Computed values

| Crystal | Symmetry | System | Method | Work function [eV] | measured |
|---|---|---|---|---|---|
| orthorhombic NiSi(010) slab | Pmmn, No. 59 | film 11.4 angstroms in thickness | DFT-PBE | 4.89 | NiSi (Pnma): work function = 4.84 eV (approximate value) |
| rhombohedral TiTaCN(11-20) slab | R3m, No. 160 | film 9.2 angstroms in thickness | DFT-r2SCAN | 3.53 | - |
| monoclinic ordered Zr0.5Ti0.5Si(010) slab | P2_1/m, No. 11 | film 5.6 angstroms in thickness | DFT-PBEsol | 3.96 | - |
| SrPtZnGa | R3m | (11-20) surface, 8.7 Å film | r2SCAN+SOC | 3.56 | - |
| hcp Ge | P63/mmc | (0001) surface, 7.5 Å film | DFT (LDA) | 4.57 | Ge (diamond, Fd-3m): work function = 5 eV |
| tetragonal Ti2Ni2In(100) slab | P4_2/mnm, No. 136 | film 13.7 angstroms in thickness | DFT-PBEsol | 3.87 | - |
| L11 NiCu(10-10) slab | R-3m, No. 166 | film 4.4 angstroms in thickness | DFT-PBE | 4.74 | - |
| face-centered tetragonal In(001) slab | - | film 18.0 angstroms in thickness | DFT-PBEsol | 4.02 | In (I4/mmm): work function = 4.09 eV (polycrystal, photoelectric effect) |